First-principles data

We ran r²SCAN on the Si 2p core level of Co3Si (space group P63/mmc) (reference: silicon, in space group 227) and found that its binding energy EB (EF = 0) is 99.52 eV, its core-level ΔEb is 0.73 eV, its ΔBE (initial-state contribution) is 0.90 eV and its final-state part of the XPS binding energy shift is -0.17 eV.